{"compound": "Ba3SSi", "space_group": "#74", "method": "DFT (LDA)", "remark": "doubtful: the gap is so narrow that the bands may be inverted", "hole mass (harmonic mean over directions) [m_e]": 0.468}